{"compound": "Ag", "system": "(0001) film, ca. 7 Å thick, outermost silver exchanged for gold", "method": "LDA", "E_vac − E_F [eV]": 5.05}
{"compound": "W₂MoS₄Se₂", "system": "Fe_W center (next to 6 S) in a sheet, dopant: Fe, 16.7%", "method": "PBEsol", "E_vac − E_F [eV]": 4.73}
{"compound": "pyrite-type NiS₂ (001) surface", "system": "film 5.5 angstroms in thickness", "method": "PBE", "E_vac − E_F [eV]": 4.83}
{"compound": "C40 TaGe₂ (0001) surface", "system": "film 13.5 angstroms in thickness", "method": "PBE", "E_vac − E_F [eV]": 4.50}
{"compound": "orthorhombic ordered W₀.₅Mo₀.₅ (010) surface", "space_group": "Cmmm", "system": "film 4.4 angstroms in thickness", "method": "PBE", "E_vac − E_F [eV]": 4.63}
{"compound": "NbN", "system": "(10-10) film, film thickness ~10 Å", "method": "PBE+rVV10L", "E_vac − E_F [eV]": 3.83}
{"compound": "monoclinic PdNb₂S₆", "space_group": "C2/m", "system": "sheet, number of layers: 2", "method": "r²SCAN+D3(BJ)", "E_vac − E_F [eV]": 5.70}
{"compound": "CoPd", "space_group": "R-3m", "system": "(10-10) surface, 3.9 Å film", "method": "PBE", "E_vac − E_F [eV]": 4.69}
{"compound": "BiNbSe₄", "system": "sheet", "method": "WC", "E_vac − E_F [eV]": 5.63}
{"compound": "tetragonal ordered Si₁.₅Ge₀.₅C (100) surface", "space_group": "I4̄m2", "system": "film 4.9 angstroms in thickness", "method": "PBE", "E_vac − E_F [eV]": 4.95}
{"compound": "monoclinic NbWS₄", "space_group": "Pm", "system": "sheet, number of layers: 2", "method": "PBEsol", "E_vac − E_F [eV]": 6.05}
{"compound": "ThCr2Si2-type BaCo₂As₂ (101) surface", "system": "film 3.8 angstroms in thickness", "method": "PBE", "E_vac − E_F [eV]": 4.14}
{"compound": "tetragonal TaP (110) surface", "space_group": "I4₁md", "system": "film 4.7 angstroms in thickness", "method": "r2SCAN", "E_vac − E_F [eV]": 4.61}
{"compound": "tetragonal TiSb₂ (101) surface", "space_group": "I4/mcm", "system": "film 10.8 angstroms in thickness", "method": "PBE", "E_vac − E_F [eV]": 4.18}
{"compound": "monoclinic Mn₂Fe₃ (001) surface", "space_group": "C2/m", "system": "film 4.4 angstroms in thickness", "method": "PBEsol", "E_vac − E_F [eV]": 3.98}
{"compound": "hexagonal LuSi₂ (112̄0) surface", "system": "film 8.2 angstroms in thickness", "method": "PBEsol", "E_vac − E_F [eV]": 4.04}